DFT results

Compound  Symmetry  System  experiment  Theory  Remark  Heat of formation [eV per atom]
TaN  #186  -  TaN (phase not stated): formation enthalpy = -252.3 kJ/mol (298 K)  PET-OMAD-S (machine-learned potential)  -  -0.89
Sc3CoB4  Immm  -  -  DFT-PBE  -  -0.33
Tm2Mn12InSn11  P-6m2  -  -  DFT-PBE  -  -0.10
zinc-blende ZnS  F-43m  -  formation enthalpy = -203 kJ/mol (zinc blende, 298 K)  DFT-PBE  doubtful: it includes the strain energy of another functional's geometry  -0.81
TaReSn2S8  #25  -  -  r2SCAN+rVV10  -  -0.50
AlBN2  #8  -  -  rVV10  -  -0.84
CuIn4  I4/mmm  -  -  DFT (LDA)  doubtful: it includes the strain energy of another functional's geometry  0.08
HgZn3SeSTe2  Cm  -  -  DFT (LDA)  -  -0.37
LaBi2AlO6  #146  -  -  DFT (LDA)  doubtful: it includes the strain energy of another functional's geometry  -2.36
Pb3FeTa2O9  #8  -  -  PBE+U  -  -2.40
ordered Sc0.6In0.4N  #139  -  -  DFT-PBE  -  -0.98
Y4As2S3  #187  -  -  DFT-r2SCAN  -  -1.91
Ba3Al2Si2  #71  -  -  vdW-DF-C09  -  -0.51
Nb2Ni3Ag  #166  -  -  DFT-PBE  -  0.09
omeiite (OsAs2)  #58  -  -  DFT-PBEsol  -  -0.24
Ti3CN2  C2/m  C2/m order  -  DFT-PBEsol  -  -1.65